Q: What does rev-vdW-DF2//r2SCAN+rVV10 give for the reaction Hf* + 4 Cl* + 3 CH3COOH(g) → Hf vacancy + HfCl(CH3COO)3(g) + 3 HCl(g) at a top Hf atom (originally bonded to 4 O and 3 Cl) on chlorinated (-111) facet of m-HfO2 carrying 9.2 Cl per square nanometre (surface unit cell of 1.31 nm²) (remark: r2SCAN+rVV10 missed its lab check on which materials etch; includes the strain of a crowded layer; may include a rearrangement of the surface)?
A: The overall reaction energy per removed atom is 0.50 eV.

Task: estimate the HSE06 result for C on O's site next to interstitial Li in α-quartz SiO2 in P3221 (net spin 1 μB at charge 0 and 0 μB at charge -1) (remark: from an extrapolated curve; such barriers missed their lab check, and real ones can be far lower).
Answer: classical barrier for hole capture at charge state -1 (configuration-coordinate diagram) 2.25 eV

Q: What does RPBE//rev-vdW-DF2 give for the reaction Ni(PF3)2* → Ni(PF3)* + PF3* on Al-terminated Ni2Al3(10-11) (remark: this method puts whole depositions too far uphill; an adsorbate has partly split)?
A: The ΔE_rxn (species adsorbed separately) is -0.28 eV.

Q: What does r2SCAN on r2SCAN+rVV10 geometries give for a surface Ti atom (bonded to 6 O; 1.5 Å below the adsorbate-free surface's top heavy atom; Ti-O 1.81 to 2.16 Å) beside intact adsorbed ZrCl4 on hydroxylated anatase TiO2(001), with 4.7 terminal OH per nm² (coverage 0.78 per nm²) (remark: the real surface's full reconstruction is left out)?
A: The initial-state Bader charge of Ti (no core hole) is 2.33 e.

Task: estimate the r2SCAN-D4/SMD//B3LYP-D4 with no outer waters result for the displacement of 2 H2O from aqueous [Pt(C3H2O4)(H2O)2] by C3H2O4²⁻ to form [Pt(C3H2O4)2]²⁻ (ligand, in any protonation state: malonate) (remark: the same calculation in ωB97M-V/SMD missed its lab check; the method's mean absolute error on like measurements is 10.1 log units; a structure keeps a stray imaginary mode).
Answer: log K for binding at 25 °C 19.2

Q: What does HISS give for a pair made of Zn replacing In and an In vacancy defect in c-In2O3 (6-fold O-coordinated In site (mean distance 2.18 Å) and 6-fold O-coordinated In site (mean distance 2.19 Å), total magnetic moment 0 μB for q = -2 and 1 μB for q = -3, metastable configuration for q = -2) (remark: one charge is never the lowest (negative U); a lower electronic state was found; the pair isn't bound at some charges; one vibration describes it poorly; such values missed their lab check)?
A: The S (q = -2, from the q = -3 geometry) is 53, the effective phonon energy at charge -2, -2/-3 configuration coordinate is 64 meV and the effective phonon energy at charge -3, -2/-3 configuration coordinate is 34 meV.

Task: estimate the harmonic transition-state theory on optB88-vdW//rev-vdW-DF2 result for the reaction Ir(MeCp)(chd)* → Ir(MeCp)* + chd* on Ir(111) precovered with 3.7 NH per nm² (1.61 nm² cell, chd: 1,3-cyclohexadiene) (remark: the same calculation in rev-vdW-DF2 missed its lab check on clean surfaces' barriers; the layer has a lower arrangement that the search missed; the search may have missed a lower arrangement of the layer; the path may rise further; only an estimate, as no saddle converged; may be too fast, as any rise to the separated fragments isn't counted).
Answer: decadic logarithm of the forward rate coefficient in s⁻¹ at 200 °C 2.5, decadic logarithm of the forward rate coefficient in s⁻¹ at 300 °C 4.3, decadic logarithm of the forward rate coefficient in s⁻¹ at 400 °C 5.6 and log10 of the reactive sticking coefficient at 300 °C, neglecting site blocking by the layer -4.0

Q: What does r2SCAN+rVV10 give for a C atom (bonded to 2 H, C and Si) of intact adsorbed (3-aminopropyl)triethoxysilane on OH-terminated amorphous Al2O3 (7.2 OH nm⁻²) (adsorbate coverage of 0.45 per nm²) (remark: one small patch, and a learned potential made the glass; the surface is metastable, as it has a lower form)?
A: The length of the C–H bond is 1.10 Å, the interatomic distance between bonded C atoms is 1.54 Å, the length of the C–Si bond is 1.86 Å and the z coordinate relative to the highest non-hydrogen atom of the slab without adsorbate is 0.6 Å.

Task: estimate the r2SCAN result for a pair made of Si replacing Hf and Ta replacing Hf in HfZrO4 in Pc, #7 (polar orthorhombic phase, Hf and Zr in alternate (001) planes, charge +1, C1 symmetry, local vibrational mode: the 3rd highest of 3) (remark: its lab check passed, but had no case like this; may lie within the host's longitudinal optical band).
Answer: isotopic shift Δν in the harmonic approximation (³⁰Si relative to ²⁸Si at the Si atom of the defect) -9.9 cm-1 and harmonic wavenumber shift Δν for ¹⁸O-for-¹⁶O substitution at one oxygen atom 1.68 Å from the defect's silicon -9.5 cm-1

Task: estimate the RPBE//rev-vdW-DF2 result for the reaction Ru(dmpd)2* → Ru(CH3C(CH2)CHC(CH2)CH2)(dmpd)* + H* on Ru(10-15) precovered with 1.2 dmpd per nm² (1.69 nm² cell, dmpd: 2,4-dimethylpentadienyl) (remark: it binds differently on the clean surface).
Answer: TS energy shift, covered minus clean surface, gas-referenced 2.08 eV

Task: estimate the r2SCAN+rVV10 result for a surface Si atom (bonded to Cl, Si and 2 Ge, and to N of the adsorbate; 1.7 Å below the adsorbate-free surface's top heavy atom) beside intact adsorbed Hf(NMe2)4 on Si0.5Ge0.5(100)-(2×1), with one Cl on each dimer atom (coverage 0.82 per nm²) (remark: one random arrangement of the alloy; at best metastable, as a reacted form is lower).
Answer: length of the Si–Cl bond 2.35 Å, interatomic distance between bonded Si atoms 2.41 Å, min. Si-Ge bond distance 2.46 Å, d_max(Si–Ge) 2.62 Å and Si–N bond length to the adsorbate 1.88 Å

Task: estimate the r2SCAN+rVV10 result for the ethanethiol/Ag(111) adsorption system with a bare substrate surface (undissociated, 0.87 molecules/nm²).
Answer: minimum S-Ag distance between adsorbate S and surface Ag 2.66 Å and largest S-C bond length change, adsorbed minus free molecule 0.011 Å